Q: What does PBEsol on r²SCAN geometries give for niobium-site potassium (KNb) in Nb2N (P-31m) (remark: not checked against measurements)?
A: The K impurity formation energy, referenced to bulk K and bulk Nb is 5.34 eV.

Task: estimate the PBEsol on r²SCAN geometries result for titanium-site ruthenium (RuTi) in TiSi (Pnma) (remark: not checked against measurements).
Answer: Ru impurity formation energy, referenced to bulk Ru and bulk Ti 1.53 eV

Task: estimate the DFT (r2SCAN) result for an Sb atom inserted into amorphous TiB2 (relaxed from the largest voids, mean over sites) (remark: not checked against measurements; a learned potential made the glass; an estimate, as the glass settled further at some sites; the glass settled further at some sites).
Answer: E_sol (ref. bulk Sb) 1.86 eV

Task: estimate the RPBE on r²SCAN geometries result for Sb on Al's site in Ru2Al3 (I4/mmm) (the lowest of the inequivalent sites) (remark: not checked against measurements).
Answer: Sb impurity formation energy, referenced to bulk Sb and bulk Al 1.29 eV

Task: estimate the DD-PBE0 on r²SCAN geometries result for a single Ti atom inserted into an amorphous SiCN:H network with 21 at.% H (charge +4, Fermi level at mid-gap, mean over cells' lowest sites) (remark: not checked against measurements; the glass is a bond-switching model; the guest binds to a flaw of the glass in some cells; the glass settled further in some cells).
Answer: solution energy relative to an isolated Ti atom -1.20 eV

Task: estimate the RPBE on r²SCAN geometries result for the tin interstitial (Sn_i) in WN (Pm-3m) (remark: not checked against measurements; it pushes an atom of W off its site).
Answer: dissolution energy of Sn, referenced to bulk Sn 4.88 eV

Task: estimate the HSE06 on r²SCAN geometries result for an Rh atom inserted into amorphous MgAl2O4 (charge +2, Fermi level at mid-gap, mean over cells' lowest sites) (remark: not checked against measurements; a learned potential made the glass).
Answer: solution energy relative to an isolated Rh atom -1.73 eV

Q: What does DFT (r2SCAN) give for interstitial Zn in Zr (P63/mmc) (remark: not checked against measurements)?
A: The dissolution energy of Zn, referenced to bulk Zn is 1.66 eV.

Task: estimate the PBEsol on rescaled r²SCAN geometries result for the V_Zr–P complex in ZrN (Fm-3m) (P next to 1 N, including the vacancy's formation, P taken from P2 gas, removed Zr referred to the pure element) (remark: not checked against measurements).
Answer: heat of solution without zero-point correction 5.01 eV and solution energy E_sol with r²SCAN ZPE 5.04 eV

Q: What does optB86b-vdW on r²SCAN geometries give for niobium-site zirconium (ZrNb) in Nb4N3 (I4/mmm) (the lowest of the inequivalent sites) (remark: not checked against measurements)?
A: The Zr impurity formation energy, referenced to bulk Zr and bulk Nb is -1.09 eV.

Task: estimate the RPBE on r²SCAN geometries result for V on Ni's site in NiAl (Pm-3m) (remark: not checked against measurements).
Answer: V impurity formation energy, referenced to bulk V and bulk Ni 1.58 eV

Task: estimate the RPBE on r²SCAN geometries result for the antimony interstitial (Sb_i) in NiSi2 (Fm-3m) (remark: not checked against measurements; it pushes an atom of Si off its site).
Answer: dissolution energy of Sb, referenced to bulk Sb 5.21 eV

Q: What does r²SCAN+rVV10 on rescaled r²SCAN geometries give for N trapped at a vacancy of C in Ta2C (P-3m1) (N next to 6 Ta, including the vacancy's formation, N taken from NH3 with release of H2, removed C referred to the pure element) (remark: not checked against measurements)?
A: The heat of solution without zero-point correction is 0.07 eV and the solution energy E_sol with r²SCAN ZPE is -0.35 eV.

Task: estimate the optB86b-vdW on r²SCAN geometries result for silicon-site aluminum (AlSi) in Ni3Si (Pm-3m) (remark: not checked against measurements).
Answer: Al impurity formation energy, referenced to bulk Al and bulk Si 0.02 eV

Task: estimate the DFT (r2SCAN) result for B bound to a monovacancy in Hf (P6_3/mmc) (B next to 6 Hf, including the vacancy's formation, B taken from α-rhombohedral B) (remark: not checked against measurements; a site further from the vacancy may bind it more).
Answer: heat of solution without zero-point correction 1.93 eV

Q: What does DFT (r2SCAN) give for silicon-site copper (CuSi) in Ni2Si (Pnma) (remark: not checked against measurements)?
A: The Cu impurity formation energy, referenced to bulk Cu and bulk Si is 1.40 eV.